a-SiO₂ with 4.1 surface OH sites per nm², band of the antisymmetric Si-O stretch of O bonded to two Si (the lower in wavenumber of 2 such; one mode per cell) at the reacting site after the step O-H* + O-SiCl3* → (O)2SiCl2* + HCl (earlier: SiCl4 binds at O-H and loses Cl as HCl), simulation cell of 1.5 nm² by DFT-PBEsol (remark: one small patch, and a learned potential made the glass; the product may have lower forms) -> average bond length for the stretching mode 1.657 Å
anatase TiO2 (I41/amd), Y on Ti's site, charge +1, spin 1, about D2d symmetry, nucleus: O with 3 Ti at 1.92 to 1.99 Å, 2.68 Å from the atom with the most spin, mean of 8 alike by PBEsol on HSE06 geometries (remark: a lower, rearranged state exists) -> isotropic ¹⁷O hyperfine constant A_iso -3.85 MHz, b(¹⁷O) in A∥ = a + 2b -4.99 MHz, site spin magnetisation (Voronoi-cell integration) 0.063 electrons
the reaction CHNH2* → NH2* + CH* on Si-terminated TaSi2(10-12) by rev-vdW-DF2 -> breaking C-N bond distance at the TS 1.98 Å, absolute value of the transition-state imaginary frequency, frozen slab 464 cm^-1, net Bader charge of the adsorbate at the transition state -1.48 e, ZPVE correction to the forward barrier height -0.07 eV
reaction Al(Me-amd)(CH3)* → Al(Me-amd)* + CH3* on Al-terminated θ-CuAl2(001), Me-amd: N,N'-dimethylacetamidinate by RPBE//rev-vdW-DF2 (remark: the barrier may be too low, as DFT didn't follow the whole path) -> reaction barrier measured from the adsorbed reactant 0.77 eV
single rhodium adatom on rhodium (111) with zinc on a quarter of the top-layer lattice sites by DFT-PBEsol (remark: not checked against measurements; the added element's arrangement is assumed) -> hopping barrier along the easiest diffusion direction 0.395 eV
one nitrogen atom on defect-free free-standing hexagonal bilayer SiO₂ by RPBE-D3(0) on r²SCAN+rVV10 geometries (remark: r2SCAN+rVV10 missed the one such barrier measured; the atom probably desorbs more easily than it passes; a lower state that displaces an atom of the sheet isn't counted; partly strain, at r2SCAN+rVV10's lattice constant) -> barrier to pass through the sheet from its deepest site 0.49 eV
clean Ru(0001) surface, trichloro(cyclopentadienyl)hafnium adsorbed on a full inhibitor layer of acetic acid (bound by AcOH → C2H3O2* + ½ H2; 7.6 per nm²), less one molecule per cell,, at a gas pressure of 10 Pa, in a 1.57 nm² simulation cell by transition-state theory on r²SCAN+rVV10 (remark: not checked against measurements; with estimated vibrations) -> log10 of the equilibrium site occupancy (fraction of sites) by the intact molecule at 250 °C, neglecting reactions -10.5
beta-Si3N4 (P63/m), As on Si's site, net spin 1 μB at charge 0 and 0 μB at charge -1, in a metastable form at charge -1 by HISS + one-dimensional multiphonon theory with HSE06 coupling (remark: one charge is never the lowest (negative U); one vibration describes it poorly; depends on where the coupling is taken; such values missed their lab check badly, and real capture can be far faster) -> direct multiphonon electron capture cross-section at 300 K, charge state 0 4.6e-17 cm²
clean Cu(111) surface, inhibitor layer of phenol (bound by phenol → C6H5O* + ½ H2), supercell area of 1.48 nm² by rev-vdW-DF2//r²SCAN+rVV10 (remark: r2SCAN+rVV10 missed its lab check on layers' densities and losses) -> differential reaction energy per molecule between coverages of 0 and 0.7 nm⁻² -0.28 eV, differential reaction energy per molecule between coverages of 0.7 and 1.3 nm⁻² -0.39 eV, differential reaction energy per molecule between coverages of 1.3 and 2 nm⁻² -0.36 eV, differential reaction energy per molecule between coverages of 2 and 2.7 nm⁻² -0.35 eV, differential reaction energy per molecule between coverages of 2.7 and 3.4 nm⁻² -0.65 eV, differential reaction energy per molecule between coverages of 3.4 and 4 nm⁻² -0.18 eV
IrH(PF3)2 adsorbed on Ir(111) by rev-vdW-DF2 (remark: some starts fell apart, so it may be short-lived) -> q_ads (Bader) 0.04 e, change in work function due to adsorption of one adsorbate per 1.03 nm² 0.00 eV, highest adsorbate normal-mode frequency (harmonic approximation) 1481 cm^-1
TaNiTe₂ (Pmna), r2SCAN-optimized geometry, lattice parameters a > b > c by LAK + Boltzmann transport with a constant mean free path (remark: the same calculation in r2SCAN missed its lab check; without dispersion, so weakly bound layers or chains may lie too far apart; so anisotropic that a polycrystal's value can lie far from the mean) -> apparent carrier density 1/(e·abs(⟨R_H⟩)) at 295 K 1.24 ×10²² cm⁻³, Hall mobility per nm of mean free path at 295 K 1.32 cm²/Vs
InP (F-43m), substitutional Cd solute on the In site at a coherent (111) twin boundary, polar rotation twin boundary, defect charge -1, with respect to the same defect in the bulk on the lower-energy side by HSE06 on r²SCAN geometries (VASP) (remark: not checked against measurements; uncertain by about 0.005 eV from the potential step across the fault) -> relative energy of the site in a hexagonally stacked layer 1.3 Å from the fault centre towards the anion-terminated face 0.002 eV, E_seg (cubic stacking, 2.1 Å from the fault midplane toward the cation face) 0.021 eV, relative defect energy ΔE at a cubic (k) site 4.7 Å from the fault mid-plane towards the anion-polar face -0.001 eV
organosilicate glass (SiCOH) with one methyl group to three Si (modelled as Si30C10O55H30), one HCl molecule, at one cell's bottleneck, centred 1.48 Å from the nearest atom of the undisturbed glass, closest contact H to H 1.78 Å, at the transition state by r²SCAN+rVV10 (remark: the glass is a bond-switching model; the top is approximate, as no saddle converged) -> net molecular charge (Bader) -0.02 e, molecular bond distance d_mol 1.285 Å, maximum host-atom displacement 1.30 Å, energy cost of deforming the glass 0.19 eV
first transition state in the aqueous cleavage of the Si-N bond of Si(OSiH3)2(OH)-NHSiH3 (a cluster model of silicon oxynitride) by H3PO4, 3 further explicit waters, etchant at 1 mol/L, associative path; at this point: Si-O forms by ωB97M-V/SMD//B3LYP-D4 -> Wiberg index of the scissile Si–N bond to the leaving group 0.53, IAO charge on the central Si atom 1.88 e, IAO partial charge of the leaving nitrogen atom -0.95 e, Wiberg index of the developing Si···O bond 0.16
B-substituted wurtzite Al₀.₆₇Sc₀.₃₃N (16.7% cation-site substitution), (0001) layer biaxially strained by +3%, one Al₂₄Sc₁₆B₈N₄₈ quasirandom cell, no configurational averaging by DFT (LDA) (remark: not checked against measurements) -> piezoelectrically stiffened longitudinal sound velocity along the c axis 7.93 km s⁻¹
polar orthorhombic (Pca21) ZrO2 with In on 6.25% of the cation sites and Nb on 6.25% of the cation sites, stress-free, one quasi-random Zr28In2Nb2O64 cell by r²SCAN+rVV10 (remark: not checked against measurements) -> arithmetic mean of the Voigt and Reuss bulk moduli 202 GPa, G_VRH 105 GPa